polar orthorhombic (Pca21) HfO2 with Zr on 75% of the cation sites, with the dopants filling adjacent cation planes in turn, normal to the polar phase's b axis, stress-free, Zr24Hf8O64 cell, uniform polarization reversal through the tetragonal structure; DFT (LDA) (remark: not checked against measurements); polarization reversal barrier: 47.8 meV per formula unit; total energy change on polarization reversal with the dopant configuration frozen: -0.1 meV per formula unit; P_sp (half the switching charge along c): 56.6 μC/cm²
polar o-ZrO2 with 3.12% of the cations replaced by Mg and 1.56% of the O sites left vacant as compensation, (001)-oriented film at +3% epitaxial strain, biaxial, one Zr31MgO63 special quasirandom structure, uniform switching through the Pbcm phase, oxygen ions passing through the cation planes; DFT-PBEsol (remark: not checked against measurements); polarization reversal barrier: 142.5 meV per formula unit; total energy change on polarization reversal with the dopant configuration frozen: 0.0 meV per formula unit; P_sp (half the switching charge along c): 71.5 μC/cm²
wurtzite Al0.67Sc0.33N with La on 8.33% of the cation sites, (0001) film at +1% biaxial strain, one quasi-random Al28Sc16La4N48 cell, uniform polarization reversal through the layered hexagonal structure; DFT-PBEsol (remark: not checked against measurements); polarization reversal barrier: 205.8 meV per formula unit; total energy change on polarization reversal with the dopant configuration frozen: 10.5 meV per formula unit; P_sp (half the switching charge along c): 96.0 μC/cm²
Gd-doped wurtzite GaN with Gd on 41.7% of cation sites, cell relaxed to zero stress, single Ga28Gd20N48 SQS, all units switched together via the layered hexagonal phase; DFT (LDA) (remark: not checked against measurements); polarization reversal barrier: 194.7 meV per formula unit; total energy change on polarization reversal with the dopant configuration frozen: -9.9 meV per formula unit
lanthanum- and titanium-doped Pca2_1 HfO2 with the two dopants on 12.5% and 6.25% of the cation sites respectively and 3.12% of the O sites vacant for charge compensation, zero external stress, single Hf26La4Ti2O62 SQS cell, concerted ferroelectric switching by O migration across the cation layers via Pbcm; DFT-r2SCAN (remark: not checked against measurements; the polar phase is strongly distorted; includes an atom's hop to another site); polarization reversal barrier: 240.6 meV per formula unit; total energy change on polarization reversal with the dopant configuration frozen: 90.8 meV per formula unit; P_sp (half the switching charge along c): 83.0 μC/cm²
polar orthorhombic (Pca21) Hf0.5Zr0.5O2 with Sn on 12.5% of the cation sites, stress-free, one quasi-random Hf14Zr14Sn4O64 cell, uniform polarization reversal through the tetragonal structure; HSE06 on r²SCAN+rVV10 geometries (remark: not checked against measurements; the tetragonal structure is no minimum here, so the path may pass by others); polarization reversal barrier: 55.0 meV per formula unit
orthorhombic Pca2_1 ZrO2:Ca (3.12% of cation sites) with compensating vacancies on 1.56% and additional uncompensated vacancies on 1.56% of the O sites, σ = 0, one Zr31CaO62 SQS supercell, coherent polarization reversal with polar/spacer layer exchange; DFT-PBEsol (remark: not checked against measurements); polarization reversal barrier: 37.6 meV per formula unit; total energy change on polarization reversal with the dopant configuration frozen: 17.1 meV per formula unit; P_sp (half the switching charge along c): 53.4 μC/cm²
polar o-ZrO2 with 6.25% of the cations replaced by Ni and 3.12% of the O sites left vacant as compensation, cell relaxed to zero stress, single Zr30Ni2O62 SQS, lowest-energy polarization inversion path found with no imposed uniformity, 32 f.u.; DFT-r2SCAN (remark: not checked against measurements); polarization reversal barrier: 18.2 meV per formula unit
polar orthorhombic (Pca21) HfO2 with La on 6.25% of the cation sites and Ta on 6.25% of the cation sites, stress-free, one quasi-random Hf28La2Ta2O64 cell, uniform polarization reversal through the tetragonal structure; HSE06 on r²SCAN+rVV10 geometries (remark: not checked against measurements); polarization reversal barrier: 53.3 meV per formula unit
o-HfO2 (Pca2₁, polar), (001) film, in-plane biaxial strain -3%, best (lowest) unconstrained path found for reversing P in 32 f.u.; HSE06 on r²SCAN+rVV10 geometries (remark: not checked against measurements; the path passes a structure below both polar states); polarization reversal barrier: 32.4 meV per formula unit
wurtzite GaN with Mg on 4.17% of the cation sites and Nb on 2.08% of the cation sites, stress-free, one quasi-random Ga45Mg2NbN48 cell, uniform polarization reversal through the layered hexagonal structure; DFT-r2SCAN (remark: not checked against measurements); polarization reversal barrier: 437.3 meV per formula unit; total energy change on polarization reversal with the dopant configuration frozen: 0.4 meV per formula unit; P_sp (half the switching charge along c): 131.9 μC/cm²
polar Pca2₁ phase of HfO2 with 6.25 cat.% Ce, uniform switching through the tetragonal structure, (111) film, ε_biax = -2%, one quasirandom Hf30Ce2O64 cell; DFT-r2SCAN (remark: not checked against measurements; the tetragonal structure is distorted); polarization reversal barrier: 56.3 meV per formula unit; total energy change on polarization reversal with the dopant configuration frozen: 9.0 meV per formula unit; P_sp (half the switching charge along c): 53.4 μC/cm²
lanthanum- and yttrium-doped Pca2_1 ZrO2 with the two dopants on 3.12% and 3.12% of the cation sites respectively and 1.56% of the O sites vacant for charge compensation, cell relaxed to zero stress, single Zr30LaYO63 SQS, lowest-energy polarization inversion path found with no imposed uniformity, 32 f.u.; HSE06 on r²SCAN+rVV10 geometries (remark: not checked against measurements); polarization reversal barrier: 28.8 meV per formula unit
Zn/Nb co-substituted wurtzite GaN with cation-site fractions of 33.3% Zn and 16.7% Nb, cell relaxed to zero stress, single Ga24Zn16Nb8N48 SQS, all units switched together via the layered hexagonal phase; r²SCAN+rVV10 (remark: not checked against measurements); polarization reversal barrier: 211.9 meV per formula unit; total energy change on polarization reversal with the dopant configuration frozen: -5.8 meV per formula unit; P_sp (half the switching charge along c): 122.3 μC/cm²
Sc-doped wurtzite GaN with Sc on 29.2% of cation sites, cell relaxed to zero stress, single Ga34Sc14N48 SQS, all units switched together via the layered hexagonal phase; DFT (LDA) (remark: not checked against measurements); polarization reversal barrier: 217.1 meV per formula unit; total energy change on polarization reversal with the dopant configuration frozen: 1.2 meV per formula unit
polar o-HfO2 with 6.25% of the cations replaced by Be and 3.12% of the O sites left vacant as compensation, zero external stress, single Hf30Be2O62 SQS cell, concerted ferroelectric switching by O migration across the cation layers via Pbcm; HSE06 on r²SCAN+rVV10 geometries (remark: not checked against measurements); polarization reversal barrier: 186.0 meV per formula unit
polar Pca2₁ phase of ZrO2 with 6.25 cat.% Ce, (111) film, +2% biaxial strain, Zr30Ce2O64 SQS cell, homogeneous polarization switching with polar and spacer layers interchanged; DFT-PBEsol (remark: not checked against measurements); polarization reversal barrier: 19.8 meV per formula unit; total energy change on polarization reversal with the dopant configuration frozen: 0.0 meV per formula unit; P_sp (half the switching charge along c): 46.0 μC/cm²
polar o-HfO2 with 3.12% of the cations replaced by Mg and 1.56% of the O sites left vacant as compensation, (111)-oriented film at -2% epitaxial strain, biaxial, one Hf31MgO63 special quasirandom structure, uniform switching through the Pbcm phase, oxygen ions passing through the cation planes; r²SCAN+rVV10 (remark: not checked against measurements); polarization reversal barrier: 147.1 meV per formula unit; total energy change on polarization reversal with the dopant configuration frozen: 0.7 meV per formula unit; P_sp (half the switching charge along c): 65.5 μC/cm²; spontaneous polarization along the film normal: 39.1 μC/cm²
polar o-ZrO2 with 3.12% of the cations replaced by Ca and 1.56% of the O sites left vacant as compensation, uniform switching through the tetragonal structure, (111) film, ε_biax = +2%, one quasirandom Zr31CaO63 cell; r²SCAN+rVV10 (remark: not checked against measurements); polarization reversal barrier: 18.2 meV per formula unit; total energy change on polarization reversal with the dopant configuration frozen: 7.8 meV per formula unit; P_sp (half the switching charge along c): 42.3 μC/cm²; spontaneous polarization along the film normal: 24.0 μC/cm²
polar Pca2₁ phase of ZrO2 with 6.25 cat.% Ge, uniform switching through the tetragonal structure, (111) film, ε_biax = -2%, one quasirandom Zr30Ge2O64 cell; DFT (LDA) (remark: not checked against measurements); polarization reversal barrier: 6.6 meV per formula unit; total energy change on polarization reversal with the dopant configuration frozen: -4.0 meV per formula unit; P_sp (half the switching charge along c): 50.7 μC/cm²
polar orthorhombic (Pca21) ZrO2 with Ge on 3.12% of the cation sites, stress-free, one quasi-random Zr31GeO64 cell, uniform polarization reversal with the polar and spacer layers swapping roles; HSE06 on r²SCAN+rVV10 geometries (remark: not checked against measurements); polarization reversal barrier: 26.9 meV per formula unit
polar o-Hf0.5Zr0.5O2 with 6.25% of the cations replaced by Ga and 1.56% of the O sites left vacant as compensation, (111) film, 0% biaxial strain, Hf15Zr15Ga2O63 SQS cell, homogeneous polarization switching with polar and spacer layers interchanged; DFT-r2SCAN (remark: not checked against measurements); polarization reversal barrier: 41.3 meV per formula unit; total energy change on polarization reversal with the dopant configuration frozen: 20.0 meV per formula unit; P_sp (half the switching charge along c): 42.6 μC/cm²
Zn/Zr co-substituted wurtzite GaN with cation-site fractions of 25% Zn and 25% Zr, cell relaxed to zero stress, single Ga24Zn12Zr12N48 SQS, lowest-energy polarization inversion path found with no imposed uniformity, 48 f.u.; DFT-PBEsol (remark: not checked against measurements); polarization reversal barrier: 65.4 meV per formula unit
orthorhombic Pca2_1 Hf0.5Zr0.5O2:Sc (6.25% of cation sites) with compensating vacancies on 1.56% and additional uncompensated vacancies on 1.56% of the O sites, zero external stress, single Hf15Zr15Sc2O62 SQS cell, concerted ferroelectric switching by O migration across the cation layers via Pbcm; DFT-PBEsol (remark: not checked against measurements); polarization reversal barrier: 147.2 meV per formula unit; total energy change on polarization reversal with the dopant configuration frozen: 7.4 meV per formula unit; P_sp (half the switching charge along c): 66.2 μC/cm²
Al- and F-doped o-Hf0.5Zr0.5O2 (Pca2₁), Al on 12.5% of cation sites and F on 6.25% of anion sites, cell relaxed to zero stress, single Hf14Zr14Al4O60F4 SQS, lowest-energy polarization inversion path found with no imposed uniformity, 32 f.u.; DFT-PBEsol (remark: not checked against measurements; a more distorted form of the stress-free polar phase is lower); polarization reversal barrier: 37.9 meV per formula unit
Zn/Ta co-substituted wurtzite AlN with cation-site fractions of 8.33% Zn and 4.17% Ta, cell relaxed to zero stress, single Al42Zn4Ta2N48 SQS, all units switched together via the layered hexagonal phase; DFT (LDA) (remark: not checked against measurements); polarization reversal barrier: 179.0 meV per formula unit; total energy change on polarization reversal with the dopant configuration frozen: 1.7 meV per formula unit; P_sp (half the switching charge along c): 133.4 μC/cm²
polar Pca2₁ phase of HfO2 with 6.25 cat.% Ti, film orientation (001), -1% biaxial strain, single quasi-random Hf30Ti2O64 supercell, lowest unconstrained path located for switching 32 formula units; HSE06 on r²SCAN+rVV10 geometries (remark: not checked against measurements); polarization reversal barrier: 35.1 meV per formula unit
polar o-HfO2 with 3.12% of the cations replaced by Sr and 1.56% of the O sites left vacant as compensation, film orientation (111), 0% biaxial strain, single quasi-random Hf31SrO63 supercell, lowest unconstrained path located for switching 32 formula units; r²SCAN+rVV10 (remark: not checked against measurements); polarization reversal barrier: 50.8 meV per formula unit
polar o-HfO2 with 12.5% of the cations replaced by Fe and 3.12% of the O sites left vacant as compensation, σ = 0, one Hf28Fe4O62 SQS supercell, coherent polarization reversal with polar/spacer layer exchange; DFT-PBEsol (remark: not checked against measurements; an electronic state is unsure; another path to the same state is lower); polarization reversal barrier: 117.1 meV per formula unit
Y-doped wurtzite GaN with Y on 8.33% of cation sites, film orientation (0001), +1% biaxial strain, single quasi-random Ga44Y4N48 supercell, lowest unconstrained path located for switching 48 formula units; DFT-PBEsol (remark: not checked against measurements); polarization reversal barrier: 90.4 meV per formula unit
polar Pca2₁ phase of ZrO2 with 6.25 cat.% Si, (111) film, 0% biaxial strain, Zr30Si2O64 SQS cell, homogeneous polarization switching with polar and spacer layers interchanged; DFT-r2SCAN (remark: not checked against measurements); polarization reversal barrier: 17.1 meV per formula unit; total energy change on polarization reversal with the dopant configuration frozen: 0.0 meV per formula unit; P_sp (half the switching charge along c): 38.4 μC/cm²
Zn/Ta co-substituted wurtzite AlN with cation-site fractions of 4.17% Zn and 2.08% Ta, cell relaxed to zero stress, single Al45Zn2TaN48 SQS, all units switched together via the layered hexagonal phase; DFT-PBEsol (remark: not checked against measurements); polarization reversal barrier: 181.3 meV per formula unit; total energy change on polarization reversal with the dopant configuration frozen: 1.5 meV per formula unit; P_sp (half the switching charge along c): 132.3 μC/cm²